Computed values

* clean Mo(110) surface, surface Mo atom (bonded to 10 Mo, and to Ga of the adsorbate; 0.1 Å below the adsorbate-free surface's top heavy atom; one of 3 alike) beside reacted GaEt3 (split into C4H10Ga (on Mo) and C2H5 (on Mo)), coverage 0.89 per nm²: PBEsol ΔSCF on r2SCAN+rVV10 geometries (remark: its lab check passed, but had no case like this; other products may be lower) molybdenum 3d5/2 electron binding energy below the Fermi level after calibration against a single experimental peak 227.55 eV, binding energy offset of the molybdenum 3d5/2 photoemission peak from the substrate's own peak -0.34 eV